First-principles data

NiCo$_3$Si$_4$ (P2$_1$, No. 4) was studied in r²SCAN, where its bulk modulus equals 238 GPa.
Li2MgMo6Se8 (P1) was studied in HSE, where its calculated E$_g$ (direct) equals 2.12 eV and its calculated E$_{gap}$ with SO coupling equals 2.00 eV.
Within r²SCAN, the (10-14) surface of La2Ir5Ga2 (R-3m) is found to have a surface energy per unit area of 1.71 J/m^2.
Within HSE, In$_2$Ca$_2$As$_2$Te (P6$_3$/mmc, No. 194) is found to have a calculated energy band gap of 0.76 eV.
Within r²SCAN, the (110) face of lithium zinc nitride (LiZnN) (F$\bar{4}$3m, No. 216) is found to have a surface energy per unit area of 1.17 J/m^2.
Within r²SCAN+rVV10, CsAsO3 (Pbcm) is found to have a magnetic moment of 0.00 μ_B/atom.
Zr$_3$SiO$_8$(001) (I$\bar{4}$2m, No. 121) was studied in r²SCAN, where its surface energy per unit area equals 1.39 J/m^2.
AlScMgCa$_2$SiS$_8$(12$\bar{1}$) (P2$_1$/m, No. 11) was studied in r²SCAN, where its surface energy per unit area equals 0.66 J/m^2.